DFT results

formula, system, functional, remark, nonlocal vdW term of the adsorption energy [eV]
"HBr on GaN(0001) covered by F at three-quarters of a monolayer, counted per top Ga atom", "coverage 0.95 per nm², reacted: split into Br (on Ga) and H (on F), 1 Br-H bond opened", r2SCAN+rVV10, the slab has an unscreened polarization field, -0.24